First-principles data

According to r2SCAN, KWO₃ in #221 has a V/N of 12.1 Å^3/atom. According to r2SCAN, NiIr₂Cu in #99 has a V/N of 12.7 Å^3/atom. At the r²SCAN+rVV10 level, Hg₅Ge₈Bi₇ in #11 (non-spin-polarized) shows a V/N of 28.3 Å^3/atom. According to r2SCAN, Ag2Zn in P-3m1 (no spin) has a V/N of 16.3 Å^3/atom. At the r2SCAN level, CsMnIrH₆ in #129 shows a V/N of 13.6 Å^3/atom. At the r2SCAN level, CuF in #63 shows a V/N of 12.2 Å^3/atom. According to r²SCAN+U, Mo₂O₃(OH) in #1 has a V/N of 10.5 Å^3/atom. According to r2SCAN, LuGa3O6 in R3 has a V/N of 10.5 Å^3/atom. According to r²SCAN+rVV10, PdScTe3 in Cm has a V/N of 26.5 Å^3/atom. At the HSE06 level, LaMnPO in #129 shows a V/N of 18.6 Å^3/atom. At the r²SCAN+rVV10 level, LiAlHO in P2/m shows a V/N of 9.2 Å^3/atom. According to r²SCAN+U+rVV10, Cs₄MnCl₆ in #167 has a V/N of 34.5 Å^3/atom. According to r²SCAN+rVV10, La₃Nb₅Se₁₃ in #12 (non-spin-polarized) has a V/N of 23.1 Å^3/atom. At the r²SCAN+rVV10 level, Mn3Rh4Ge in Im-3m shows a V/N of 13.7 Å^3/atom. According to rev-vdW-DF2, Hf₃Te₇ in #148 (non-spin-polarized) has a V/N of 31.5 Å^3/atom. At the r²SCAN+U+rVV10 level, W3O8 in Cmmm shows a V/N of 13.4 Å^3/atom.